crystal; space group; method; interlayer slip barrier per unit area [meV/Å^2]; barrier height for layer gliding (at the higher-barrier gap where there are two) [meV/Å^2]
Ga₂S₃; R3̄m; rev-vdW-DF2; 2.89; 2.89